According to transition-state theory on r2SCAN+rVV10, the reaction Hf(OtBu)4 → Hf(OtBu)3* + OtBu* (Hf(OtBu)4 = tetrakis(tert-butoxo)hafnium) at a full inhibitor layer of butanal (bound by butanal → C4H7O* + ½ H2; 4.0 per nm²) on W (110), bare (cell footprint 1.48 nm², gas pressure set to 10 Pa) (remark: not checked against measurements; from a constrained structure, not a true saddle; the final products' energy is unknown; with estimated vibrations) has a log10 of the net rate per site in s⁻¹ at 150 °C, ignoring competing reactions of -62.2, a log10 of the net rate per site in s⁻¹ at 250 °C, ignoring competing reactions of -51.7 and a log10 of the net rate per site in s⁻¹ at 350 °C, ignoring competing reactions of -44.5.

At the r2SCAN+rVV10 + harmonic transition-state theory on rescaled r2SCAN geometries and vibrations level, F migration by the interstitial mechanism in TiAlN2 (I41/amd) (at rest F takes a site of N and pushes that atom out, in the fastest direction, along [001], under 1 bar each of HF and H2, as if the solution stayed dilute and no compound formed) (remark: not checked against measurements; reaching this path from the most stable site may cost more) shows a base-10 logarithm of the permeability in atoms per meter per second at 100 °C of -57.5, a base-10 logarithm of the permeability in atoms per meter per second at 400 °C of -24.0 and a base-10 logarithm of the permeability in atoms per meter per second at 800 °C of -8.5.

According to rev-vdW-DF2, atomic Br adsorbed on Si-terminated ZrSi2(021) (axes c < a < b) (remark: this method missed its lab check on binding energies) has a ΔG of adsorption at 200 °C and a pressure of 10 Pa, harmonic adsorbate model of -2.48 eV, a ΔG of adsorption at 300 °C and a pressure of 10 Pa, harmonic adsorbate model of -2.28 eV and a ΔG of adsorption at 400 °C and a pressure of 10 Pa, harmonic adsorbate model of -2.07 eV.

At the harmonic transition-state theory on r2SCAN+rVV10//rev-vdW-DF2 level, the reaction Ru(CH2CHCHCH2)(PhEt)* + O* → Ru(CH2CHCHCH)(PhEt)* + OH* on Ru(10-11) (PhEt: ethylbenzene) (remark: the same calculation in rev-vdW-DF2 missed its lab check on barriers) shows a log10 of the site-normalized forward rate constant in s⁻¹ at unit coverages, 200 °C of -3.2, a log10 of the site-normalized forward rate constant in s⁻¹ at unit coverages, 300 °C of -0.3, a log10 of the site-normalized forward rate constant in s⁻¹ at unit coverages, 400 °C of 1.8 and a log₁₀(k_−1/s⁻¹), reverse step, per site with θ = 1 for each reacting adsorbate, T = 300 °C of 3.8.

According to r²SCAN, a Zn atom (bonded to 4 O; 3.56 Å from the defect) at an O vacancy holding one H (charge +1; as H on metal; the missing O was bonded to 1 In, 1 Ga and 2 Zn; nearest metals Zn at 2.0 Å, Zn at 2.0 Å, In at 2.2 Å, Ga at 2.5 Å and Zn at 3.4 Å) in amorphous In-Ga-Zn oxide (In:Ga:Zn = 1:1:2) (remark: not checked against measurements; a learned potential made the glass; without the cell's charged background, about 0.2 eV higher per unit of positive charge; with the core hole its sign may differ) has a Zn 1s binding energy shift in the initial-state approximation, relative to the Zn mean in the pristine film of -0.10 eV and a ΔE_B(Zn 1s, initial state) with respect to the same site in the defect-free cell of 0.06 eV.

At the HISS level, a H interstitial defect in α-quartz O₂Si (total spin moment of 1 μB in the 0 charge state and 0 μB in the -1 charge state) (remark: one charge is never the lowest (negative U); such values missed their lab check) shows a reorganization energy in charge state 0, from the optimized geometry of charge state -1 of 2.88 eV and a reorganization energy in charge state -1, from the optimized geometry of charge state 0 of 2.79 eV.

At the ωB97M-V//ωB97X-D3(BJ) level, the gas-phase dissociative ionization e⁻ + Ir(Me-amd)(cod) → Ir(Me-amd)⁺ + cod + 2 e⁻ (Me-amd: N,N'-dimethylacetamidinato, cod: 1,5-cyclooctadiene) (remark: not checked against measurements) shows a minimum energy thermochemically required for the reaction at 0 K of 10.90 eV.

According to optB88-vdW//r2SCAN+rVV10, an inhibitor layer of butylsilane (bound by SiH3(nBu) → SiC4H11* + ½ H2) on bare TiN(100) (1.78 nm² cell) (remark: r2SCAN+rVV10 missed its lab check on layers' densities and losses; its electronic state is in doubt) has a ΔE_rxn per added molecule, 2.2 → 3.4 nm⁻² of -0.28 eV, a ΔE_rxn per added molecule, 3.4 → 3.9 nm⁻² of -0.43 eV, a ΔE_rxn per added molecule, 3.9 → 4.5 nm⁻² of -0.39 eV and a ΔE_rxn per added molecule, 4.5 → 5 nm⁻² of -0.64 eV.